Relaxed structures from a DFT study of these cases:
- an O vacancy with 2 La in place of 2 Hf beside it near the interface of orthorhombic HfO2(100) on amorphous SiO2
- an O vacancy near the interface of orthorhombic HfO2(100) on amorphous SiO2

They can include metastable forms and reference structures, such as a clean host or a free molecule. Learned potentials proposed many of the starting structures, and made any amorphous part.

A periodic cell (Hf48La2O173Si37, charge -4), relaxed in r2SCAN:
260
Lattice="11.2608 0 0 0.0512 11.2991 0 0 0 25.829" pbc="T T T"
O 2.839 5.984 0.046
O 6.711 0.987 0.131
O 9.275 1.901 0.247
O 0.332 6.791 0.224
O 4.867 7.608 0.239
O 4.837 4.105 0.253
O 7.209 8.794 0.275
O 2.408 10.903 0.377
Hf 9.07 4.085 0.828
Hf 2.344 1.845 0.952
Hf 1.07 5.01 0.984
Hf 11.158 8.582 1.134
Hf 3.508 9.3 1.119
Hf 4.551 5.767 1.232
Hf 5.837 2.776 1.277
Hf 6.796 10.58 1.322
Hf 10.413 0.651 1.42
Hf 8.127 7.293 1.508
O 4.179 1.611 1.732
O 10.888 3.609 1.718
O 8.778 10.786 1.692
O 6.479 6.157 1.752
O 1.785 8.41 1.785
O 7.583 3.314 2.333
O 0.922 1.112 2.429
O 1.977 3.38 2.385
O 8.981 5.415 2.369
O 5.171 10.051 2.351
O 2.995 5.568 2.477
O 9.85 7.977 2.552
O 10.982 10.228 2.634
O 6.409 0.995 2.679
O 4.029 7.882 2.716
O 5.156 4.119 2.831
O 0.57 6.134 2.848
O 7.369 8.99 2.849
O 2.941 10.693 2.978
O 9.724 1.655 3.08
Hf 7.064 5.24 3.545
Hf 2.213 7.285 3.523
Hf 4.541 0.521 3.568
Hf 0.177 2.891 3.576
Hf 9.196 9.743 3.658
Hf 3.346 4.092 3.894
Hf 9.988 6.36 3.947
Hf 7.853 1.874 3.951
Hf 5.593 8.537 3.956
Hf 1.219 10.882 3.968
O 3.403 2.003 4.356
O 5.693 6.484 4.434
O 10.205 4.233 4.46
O 1.209 8.8 4.45
O 8.056 11.137 4.501
O 0.449 1.342 4.998
O 7.206 3.612 4.976
O 2.679 5.85 4.984
O 9.42 8.189 5.049
O 4.996 10.34 4.958
O 1.593 3.605 5.11
O 6.086 1.335 5.185
O 10.645 10.398 5.225
O 8.385 5.818 5.273
O 3.978 8.076 5.393
O 4.569 4.256 5.586
O 0.084 6.6 5.603
O 6.886 8.844 5.632
O 9.051 2.047 5.714
O 2.418 11.094 5.686
Hf 2.254 1.865 6.206
Hf 4.513 6.274 6.191
Hf 11.236 8.656 6.22
Hf 6.779 10.905 6.204
Hf 9.009 4.087 6.252
Hf 5.798 2.91 6.527
Hf 1.244 5.198 6.518
Hf 10.267 0.677 6.59
Hf 8.027 7.499 6.601
Hf 3.574 9.688 6.628
O 4.098 1.744 7
O 1.815 8.577 7.049
O 10.837 4.029 7.097
O 6.301 6.382 7.104
O 8.591 10.803 7.12
O 0.789 1.22 7.581
O 7.541 3.486 7.625
O 3.009 5.762 7.562
O 9.797 8.016 7.633
O 5.349 10.239 7.557
O 1.964 3.461 7.722
O 6.45 1.214 7.788
O 8.675 5.723 7.843
O 10.956 10.267 7.824
O 4.08 8.107 8.107
O 5.164 4.164 8.162
O 0.629 6.354 8.229
O 9.683 1.823 8.359
O 7.405 8.539 8.387
O 2.968 10.867 8.357
Hf 4.71 0.622 8.811
Hf 6.842 5.297 8.837
Hf 2.264 7.486 8.778
Hf 0.186 2.951 8.854
Hf 9.154 9.802 8.917
Hf 3.401 4.179 9.124
Hf 7.82 1.952 9.227
Hf 10.034 6.501 9.208
Hf 1.117 10.963 9.225
Hf 5.605 8.619 9.417
O 3.648 2.136 9.577
O 1.171 8.87 9.662
O 10.63 4.585 9.832
O 5.545 6.534 9.819
O 8.025 11.212 9.801
O 6.9 3.731 10.136
O 0.551 1.419 10.196
O 1.675 3.659 10.245
O 2.665 6.002 10.192
O 5.063 10.432 10.186
O 9.428 8.244 10.261
O 8.303 5.943 10.428
O 10.585 10.506 10.392
O 6.103 1.371 10.454
O 8.927 2.493 10.912
O 4.308 4.272 11.039
O 11.219 6.824 10.956
O 4.048 8.224 11.092
O 6.899 8.828 11.08
O 2.139 10.807 11.139
Hf 0.945 5.199 11.26
Hf 0.052 8.861 11.431
La 2.536 1.782 11.57
Hf 4.314 6.29 11.613
Hf 6.713 10.871 11.578
Hf 8.233 4.178 11.721
Hf 5.648 2.868 11.815
Hf 8.145 7.478 11.931
La 10.05 0.91 12.116
O 6.39 5.874 12.217
O 11.094 3.898 12.444
O 1.665 8.414 12.415
Hf 3.207 9.636 12.428
O 8.386 10.944 12.531
O 2.289 5.771 12.825
O 9.806 8.255 12.893
O 6.013 1.139 12.985
O 8.843 5.762 13.094
O 5.314 10.101 13.142
O 11.041 10.361 13.174
O 3.432 0.46 13.272
O 4.58 3.218 13.547
O 1.98 3.122 13.586
O 4.582 6.775 13.625
O 8.313 3.457 13.712
Si 6.168 6.551 13.746
O 7.133 7.823 13.67
Si 4.933 0.251 13.835
Si 0.466 3.693 13.887
Si 10.279 9.264 14.075
Si 8.285 4.91 14.389
Si 3.343 3.365 14.5
Si 2.152 5.839 14.47
O 2.807 9.532 14.457
O 11.011 2.396 14.556
O 0.674 5.069 14.698
O 6.795 5.476 14.82
O 0.189 8.616 14.979
O 3.207 4.819 15.168
O 9.093 9.556 15.165
Si 1.781 8.711 15.327
O 2.196 7.144 15.381
O 5.059 0.546 15.473
O 3.108 2.24 15.645
O 9.209 5.037 15.708
O 0.509 0.274 15.951
Si 11.133 1.745 16.033
Si 4.39 1.685 16.425
O 9.614 1.563 16.537
O 5.312 3.033 16.608
Si 9.148 9.014 16.689
O 9.569 7.45 16.763
O 1.675 9.382 16.855
O 0.668 2.785 16.998
Si 9.657 5.869 17.002
Si 0.547 10.487 17.175
O 7.724 3.094 17.434
O 11.083 5.24 17.441
O 7.698 9.196 17.449
O 10.316 9.864 17.44
Si 6.235 3.525 17.828
O 3.943 1.27 17.943
Si 8.91 2.124 17.864
Si 0.056 3.789 18.12
O 6.231 5.098 18.247
O 8.786 5.512 18.303
O 0.746 0.134 18.489
O 8.328 0.862 18.668
O 10.005 2.995 18.69
Si 7.055 8.891 18.92
O 5.783 2.671 19.13
Si 7.446 5.783 19.114
O 5.448 8.984 19.225
O 7.377 7.368 19.298
Si 4.458 1.784 19.404
O 1.005 4.076 19.38
O 1.368 6.759 19.637
O 0.777 9.331 19.824
O 7.761 9.925 19.945
Si 8.524 0.012 20.02
Si 0.407 10.886 19.962
O 4.882 0.474 20.217
O 10.111 11.003 20.295
O 3.465 2.624 20.394
Si 1.295 5.308 20.374
Si 1.574 8.125 20.495
O 3.138 8.539 20.517
O 7.581 5.094 20.561
Si 4.736 8.673 20.673
O 2.753 5.069 20.99
O 1.119 0.406 21.096
O 8.005 0.928 21.212
O 5.193 4.343 21.209
O 5.34 7.34 21.356
Si 3.693 3.863 21.462
O 0.221 5.423 21.585
Si 4.767 0.098 21.791
Si 6.663 4.589 21.791
O 5.089 9.817 21.765
O 0.861 7.926 21.933
O 7.275 3.208 22.322
O 3.329 0.4 22.374
Si 7.302 1.611 22.462
Si 1.76 0.663 22.552
O 5.828 0.975 22.625
Si 0.387 6.581 22.742
Si 5.504 6.959 22.938
O 3.502 3.618 23.045
O 6.534 5.701 22.951
O 1.469 2.167 23.065
O 4.074 6.651 23.577
O 10.294 6.715 23.588
O 1.242 10.895 23.624
O 1.617 6.257 23.699
O 8.176 1.294 23.772
O 6.171 8.175 23.768
Si 2.556 2.842 24.135
Si 2.796 6.969 24.583
O 3.299 1.679 24.93
O 2.648 8.497 25.04
Si 10.091 6.432 25.215
Si 1.123 11.059 25.223
Si 7.89 1.834 25.26
Si 5.831 8.634 25.274
O 10.634 4.797 25.443
O 7.366 3.341 25.509
O 1.885 3.575 25.452
O 5.153 10.062 25.604
O 0.575 1.241 25.699
O 8.552 5.87 25.706
O 9.605 7.96 25.81
O 11.113 10.237 25.803

A periodic cell (Hf48La2O173Si37, charge -3, net moment 1 μB), relaxed in r2SCAN:
260
Lattice="11.2608 0 0 0.0512 11.2991 0 0 0 25.829" pbc="T T T"
O 9.653 7.973 0.027
O 11.165 10.226 0.031
O 6.745 1.024 0.144
O 2.88 6.002 0.095
O 4.933 7.616 0.219
O 9.305 1.921 0.27
O 4.869 4.139 0.328
O 0.378 6.804 0.272
O 7.259 8.824 0.264
O 2.455 10.92 0.373
Hf 9.096 4.117 0.906
Hf 2.386 1.866 0.96
Hf 1.113 5.014 1.006
Hf 3.557 9.309 1.087
Hf 11.224 8.584 1.204
Hf 5.881 2.803 1.317
Hf 4.601 5.825 1.278
Hf 6.835 10.624 1.312
Hf 10.44 0.655 1.445
Hf 8.174 7.344 1.478
O 4.22 1.631 1.749
O 8.803 10.778 1.725
O 10.905 3.665 1.788
O 6.542 6.181 1.8
O 1.853 8.437 1.838
O 0.959 1.125 2.446
O 7.641 3.341 2.379
O 2.021 3.413 2.407
O 5.231 10.09 2.356
O 8.97 5.501 2.468
O 3.09 5.599 2.566
O 9.865 7.961 2.587
O 6.457 1.025 2.697
O 4.134 7.891 2.652
O 11.01 10.229 2.669
O 5.234 4.117 2.914
O 0.657 6.169 2.914
O 7.418 8.906 2.879
O 2.992 10.71 3.015
O 9.768 1.665 3.104
Hf 4.586 0.554 3.586
Hf 0.244 2.896 3.611
Hf 7.074 5.215 3.598
Hf 2.374 7.345 3.596
Hf 9.242 9.737 3.706
Hf 7.904 1.877 3.993
Hf 3.402 4.117 3.971
Hf 10.171 6.352 4.016
Hf 5.621 8.602 3.956
Hf 1.258 10.888 3.987
O 3.455 2.025 4.386
O 10.282 4.257 4.501
O 5.758 6.547 4.452
O 1.23 8.797 4.479
O 8.078 11.129 4.51
O 0.496 1.347 5.018
O 7.255 3.624 5.016
O 5.037 10.366 4.982
O 2.718 5.865 5.059
O 9.49 8.166 5.063
O 6.143 1.35 5.22
O 1.646 3.611 5.156
O 8.44 5.846 5.236
O 10.681 10.402 5.248
O 3.914 8.111 5.255
O 6.916 8.839 5.641
O 9.106 2.064 5.744
O 4.628 4.306 5.662
O 0.133 6.581 5.699
O 2.437 11.095 5.71
Hf 2.291 1.87 6.242
Hf 4.537 6.378 6.241
Hf 6.826 10.914 6.241
Hf 9.057 4.116 6.289
Hf 0.05 8.673 6.274
Hf 10.318 0.681 6.621
Hf 5.837 2.923 6.577
Hf 1.319 5.19 6.618
Hf 8.072 7.487 6.618
Hf 3.603 9.696 6.622
O 4.139 1.732 7.013
O 6.37 6.303 7.085
O 1.889 8.534 7.098
O 8.649 10.799 7.116
O 10.879 4.024 7.158
O 0.84 1.218 7.607
O 3.106 5.723 7.631
O 9.865 8.004 7.648
O 5.388 10.226 7.58
O 7.604 3.477 7.674
O 6.488 1.203 7.815
O 2.005 3.447 7.772
O 8.734 5.73 7.84
O 11.022 10.26 7.833
O 4.224 8.008 7.892
O 5.245 4.05 8.299
O 0.735 6.293 8.349
O 9.731 1.771 8.405
O 7.465 8.537 8.353
O 3.024 10.793 8.373
Hf 4.743 0.639 8.842
Hf 0.241 2.889 8.899
Hf 6.881 5.281 8.871
Hf 2.454 7.485 8.876
Hf 9.212 9.801 8.924
Hf 3.439 4.124 9.199
Hf 10.131 6.507 9.199
Hf 7.868 1.925 9.267
Hf 5.644 8.67 9.334
Hf 1.185 10.893 9.29
O 3.604 2.093 9.577
O 5.574 6.556 9.725
O 1.153 8.763 9.658
O 8.014 11.178 9.767
O 10.366 4.421 9.896
O 0.617 1.353 10.207
O 2.708 5.916 10.208
O 9.477 8.235 10.243
O 5.124 10.463 10.19
O 1.634 3.63 10.335
O 7.142 3.793 10.321
O 8.342 6.005 10.383
O 10.637 10.449 10.407
O 6.136 1.457 10.49
O 3.886 8.209 10.696
O 8.888 2.284 11.025
O 6.893 8.844 11.011
O 4.467 4.273 11.07
O 11.11 6.69 11.082
O 2.183 10.701 11.182
Hf 8.902 4.273 11.428
Hf 1.044 5.179 11.428
Hf 4.303 6.373 11.533
Hf 0.096 8.765 11.459
Hf 6.776 10.89 11.583
La 2.653 1.729 11.666
Hf 5.82 2.936 11.928
Hf 8.154 7.535 11.877
La 10.225 0.826 12.132
O 6.29 6.246 12.165
O 10.748 3.798 12.441
O 1.739 8.264 12.374
Hf 3.259 9.533 12.493
O 8.476 10.883 12.474
O 2.546 5.78 12.861
O 9.822 8.196 12.892
O 6.091 1.122 13.04
O 8.76 5.725 12.992
O 5.385 10.086 13.125
O 7.494 3.659 13.222
O 11.128 10.238 13.169
O 3.473 0.35 13.306
O 4.51 7.413 13.4
O 4.459 3.116 13.514
O 1.867 3.102 13.569
Si 6.051 6.997 13.639
O 7.244 8.044 13.655
Si 4.987 0.222 13.847
Si 0.373 3.767 13.794
Si 7.831 4.985 14.131
Si 10.29 9.199 14.075
Si 3.242 3.303 14.491
Si 2.171 5.832 14.467
O 2.707 9.527 14.453
O 10.926 2.494 14.582
O 0.633 5.165 14.586
O 6.48 5.764 14.658
O 0.163 8.496 14.991
O 9.111 9.589 15.133
O 3.15 4.751 15.191
O 2.254 7.124 15.404
Si 1.742 8.668 15.357
O 5.045 0.512 15.49
O 8.773 4.892 15.476
O 3.014 2.148 15.609
O 0.358 0.24 15.93
Si 11.044 1.746 16.018
Si 4.299 1.627 16.416
O 9.512 1.576 16.508
O 9.354 7.331 16.503
O 5.184 3.001 16.59
Si 9.075 8.931 16.614
Si 9.37 5.736 16.733
O 1.618 9.385 16.854
O 0.598 2.714 17.038
O 10.804 5.087 17.13
Si 0.441 10.448 17.16
O 7.588 3.029 17.425
O 7.638 9.15 17.395
O 10.264 9.7 17.432
Si 6.106 3.486 17.813
O 3.853 1.217 17.939
Si 8.802 2.093 17.851
Si 11.153 3.788 18.033
O 8.6 5.465 18.118
O 6.075 5.063 18.205
O 0.615 0.112 18.467
O 8.267 0.818 18.666
O 9.879 2.988 18.674
Si 7.015 8.864 18.879
Si 7.324 5.746 19.022
O 5.672 2.644 19.123
O 7.285 7.326 19.238
O 5.418 9.01 19.219
O 0.817 4.229 19.263
Si 4.359 1.748 19.4
O 1.312 6.825 19.636
O 0.735 9.363 19.88
O 7.768 9.856 19.91
Si 0.344 10.91 19.972
Si 8.519 11.274 20.021
O 4.809 0.462 20.237
Si 1.212 5.36 20.327
O 10.058 11.028 20.34
O 3.37 2.597 20.389
O 7.507 5.049 20.463
Si 1.559 8.165 20.519
O 3.121 8.575 20.512
Si 4.719 8.698 20.67
O 2.676 5.046 20.896
O 1.078 0.443 21.091
O 7.9 0.855 21.221
O 5.118 4.34 21.186
O 5.314 7.356 21.346
Si 3.614 3.862 21.422
O 0.205 5.459 21.599
Si 6.609 4.573 21.72
Si 4.724 0.1 21.816
O 5.074 9.823 21.786
O 0.906 7.94 21.983
O 7.224 3.196 22.261
O 3.282 0.388 22.401
Si 7.248 1.606 22.459
Si 1.713 0.665 22.555
O 5.771 0.986 22.663
Si 0.416 6.592 22.769
O 6.53 5.69 22.885
Si 5.517 6.96 22.916
O 3.42 3.655 23.015
O 1.425 2.16 23.1
O 4.101 6.658 23.595
O 10.333 6.73 23.635
O 1.208 10.897 23.641
O 1.639 6.248 23.738
O 8.157 1.354 23.768
O 6.22 8.161 23.752
Si 2.528 2.859 24.131
Si 2.83 6.962 24.605
O 3.311 1.725 24.935
O 2.686 8.493 25.072
Si 5.886 8.647 25.249
Si 1.147 11.066 25.242
Si 7.923 1.88 25.267
Si 10.142 6.445 25.253
O 1.883 3.594 25.469
O 10.664 4.813 25.498
O 7.409 3.384 25.563
O 5.206 10.074 25.59
O 0.598 1.244 25.733
O 8.592 5.891 25.757

A periodic cell (Hf48La2O173Si37), relaxed in r2SCAN:
260
Lattice="11.2608 0 0 0.0512 11.2991 0 0 0 25.829" pbc="T T T"
O 11.139 10.237 0.011
O 6.697 1.099 0.096
O 2.858 6.029 0.129
O 4.918 7.662 0.225
O 9.264 1.928 0.289
O 0.335 6.782 0.291
O 7.226 8.868 0.276
O 4.857 4.173 0.374
O 2.427 10.932 0.37
Hf 2.383 1.854 0.939
Hf 9.057 4.134 0.938
Hf 1.084 4.978 0.944
Hf 3.533 9.321 1.085
Hf 11.233 8.59 1.17
Hf 6.788 10.723 1.232
Hf 5.862 2.815 1.313
Hf 4.598 5.883 1.279
Hf 10.41 0.629 1.419
Hf 8.181 7.397 1.396
O 8.736 10.725 1.727
O 4.214 1.62 1.752
O 10.85 3.716 1.822
O 6.536 6.209 1.855
O 1.838 8.434 1.861
O 0.929 1.113 2.423
O 7.645 3.345 2.387
O 1.999 3.413 2.4
O 5.305 10.069 2.373
O 9.874 7.922 2.54
O 3.164 5.588 2.622
O 8.838 5.61 2.567
O 10.981 10.207 2.642
O 6.448 1.041 2.684
O 4.128 7.901 2.65
O 0.689 6.137 2.937
O 5.261 4.039 2.985
O 7.464 8.631 2.995
O 3.003 10.695 2.987
O 9.747 1.64 3.091
Hf 4.584 0.535 3.58
Hf 0.239 2.872 3.592
Hf 7.011 5.128 3.628
Hf 2.388 7.321 3.601
Hf 9.217 9.684 3.689
Hf 1.245 10.862 3.947
Hf 7.9 1.833 3.989
Hf 3.397 4.085 3.988
Hf 10.239 6.306 4.015
Hf 5.614 8.58 3.956
O 3.45 1.987 4.406
O 10.267 4.245 4.495
O 5.773 6.512 4.467
O 1.222 8.773 4.478
O 8.037 11.076 4.493
O 0.486 1.311 4.979
O 7.241 3.584 5.025
O 9.506 8.112 5.048
O 5.013 10.34 4.986
O 2.711 5.83 5.087
O 1.633 3.573 5.167
O 8.4 5.841 5.207
O 10.644 10.378 5.197
O 6.135 1.318 5.262
O 3.913 8.067 5.256
O 9.091 2.053 5.735
O 4.627 4.267 5.698
O 0.129 6.537 5.737
O 6.895 8.816 5.676
O 2.418 11.057 5.689
Hf 2.273 1.824 6.226
Hf 11.297 8.652 6.237
Hf 9.037 4.105 6.277
Hf 4.524 6.334 6.258
Hf 6.797 10.879 6.257
Hf 10.287 0.649 6.557
Hf 5.841 2.883 6.623
Hf 1.325 5.139 6.629
Hf 8.056 7.451 6.604
Hf 3.588 9.666 6.602
O 4.108 1.729 7.086
O 10.86 3.985 7.141
O 6.362 6.252 7.123
O 1.876 8.484 7.092
O 8.617 10.807 7.123
O 0.775 1.195 7.537
O 5.36 10.205 7.591
O 7.603 3.459 7.698
O 3.103 5.667 7.653
O 9.845 7.99 7.652
O 11.001 10.217 7.727
O 2.004 3.384 7.799
O 8.738 5.702 7.836
O 6.461 1.201 7.915
O 4.201 7.963 7.89
O 2.993 10.79 8.339
O 9.68 1.747 8.43
O 5.259 3.987 8.375
O 0.732 6.21 8.402
O 7.449 8.496 8.357
Hf 4.665 0.63 8.861
Hf 0.199 2.872 8.867
Hf 6.916 5.221 8.88
Hf 2.419 7.454 8.854
Hf 9.194 9.803 8.905
Hf 3.441 4.03 9.229
Hf 10.101 6.537 9.182
Hf 1.102 10.87 9.167
Hf 5.635 8.61 9.28
Hf 7.898 1.828 9.363
O 1.12 8.735 9.619
O 5.591 6.513 9.738
O 3.556 2.028 9.77
O 7.902 11.114 9.792
O 10.373 4.394 9.918
O 0.62 1.329 10.06
O 2.769 5.861 10.211
O 5.034 10.394 10.176
O 10.589 10.473 10.247
O 1.584 3.668 10.34
O 9.454 8.247 10.271
O 7.258 3.727 10.394
O 8.379 5.978 10.4
O 6.054 1.452 10.63
O 3.843 8.154 10.722
O 11.186 6.729 10.997
O 6.786 8.724 11.009
O 4.556 4.218 11.108
O 2.045 10.648 11.131
O 8.954 2.172 11.276
Hf 9.034 4.241 11.439
Hf 1.136 5.303 11.371
Hf 0.044 8.933 11.401
Hf 4.418 6.333 11.501
Hf 6.608 10.76 11.521
La 2.192 1.635 11.651
Hf 8.179 7.547 11.906
Hf 5.965 2.977 11.997
O 6.373 6.118 12.19
O 1.643 8.37 12.408
Hf 3.213 9.544 12.364
O 11.006 4.051 12.521
O 8.284 10.508 12.466
O 2.444 5.837 12.833
O 9.904 8.231 12.889
O 8.829 5.699 12.975
O 3.593 0.52 13.061
O 6.265 1.075 13.126
O 5.324 10.075 13.116
O 10.882 10.537 13.159
La 9.105 0.933 13.261
O 7.666 3.564 13.287
O 4.553 7.219 13.423
O 4.611 3.12 13.504
O 1.974 3.26 13.507
Si 6.105 6.861 13.67
O 7.25 7.965 13.679
Si 4.991 0.238 13.819
Si 0.478 3.804 13.936
Si 10.326 9.299 14.043
Si 7.968 4.955 14.161
Si 3.364 3.387 14.439
O 2.791 9.664 14.365
Si 2.26 5.926 14.479
O 11.04 2.507 14.617
O 0.762 5.196 14.686
O 6.587 5.652 14.688
O 0.259 8.686 14.925
O 3.33 4.863 15.085
O 9.134 9.652 15.122
O 2.329 7.249 15.349
Si 1.84 8.804 15.297
O 4.966 0.525 15.448
O 3.024 2.24 15.534
O 8.947 4.87 15.461
O 0.415 0.272 15.945
Si 11.135 1.772 16.089
O 9.549 1.633 16.434
Si 4.267 1.667 16.392
O 9.425 7.354 16.428
O 5.195 3.012 16.543
Si 9.121 8.948 16.603
Si 9.451 5.77 16.739
O 1.729 9.457 16.816
O 0.658 2.759 17.084
O 10.876 5.141 17.188
Si 0.509 10.455 17.167
O 7.591 3.027 17.357
O 7.693 9.156 17.384
O 10.337 9.695 17.396
Si 8.815 2.117 17.81
Si 6.114 3.494 17.78
O 3.796 1.274 17.901
Si 11.185 3.827 18.082
O 8.605 5.499 18.068
O 6.096 5.067 18.176
O 0.651 0.123 18.467
O 8.317 0.816 18.595
O 9.883 3.013 18.634
Si 7.037 8.883 18.868
Si 7.337 5.766 18.997
O 5.669 2.636 19.072
O 7.304 7.345 19.222
O 5.438 9.024 19.194
O 0.836 4.219 19.325
Si 4.334 1.774 19.371
O 1.325 6.832 19.643
O 0.712 9.358 19.869
O 7.781 9.896 19.886
Si 8.488 0.011 19.988
Si 0.358 10.915 19.971
O 4.761 0.472 20.191
O 10.074 11.07 20.324
O 3.369 2.634 20.369
O 7.524 5.069 20.436
Si 1.237 5.379 20.358
Si 1.569 8.181 20.513
O 3.121 8.626 20.483
Si 4.722 8.728 20.642
O 2.702 5.084 20.93
O 1.113 0.436 21.079
O 7.919 0.935 21.155
O 5.144 4.343 21.165
O 5.283 7.378 21.338
Si 3.639 3.883 21.416
O 0.217 5.472 21.617
Si 6.628 4.609 21.703
Si 4.732 0.124 21.777
O 5.102 9.851 21.753
O 0.939 7.952 21.992
O 7.256 3.248 22.268
O 3.308 0.399 22.416
Si 7.265 1.653 22.413
Si 1.737 0.664 22.542
O 5.788 1.028 22.596
Si 0.421 6.612 22.77
O 6.524 5.729 22.867
Si 5.5 6.988 22.903
O 3.451 3.658 23.012
O 1.443 2.157 23.095
O 4.094 6.689 23.621
O 10.327 6.735 23.629
O 1.214 10.901 23.629
O 8.152 1.383 23.744
O 6.204 8.19 23.75
O 1.618 6.262 23.777
Si 2.545 2.861 24.107
Si 2.817 6.978 24.619
O 3.323 1.743 24.946
O 2.651 8.505 25.112
Si 7.913 1.933 25.228
Si 10.131 6.437 25.232
Si 5.858 8.687 25.232
Si 1.126 11.08 25.219
O 1.877 3.596 25.448
O 10.627 4.793 25.485
O 7.414 3.435 25.563
O 5.183 10.117 25.583
O 0.571 1.253 25.727
O 8.582 5.899 25.788
O 9.63 7.985 25.813
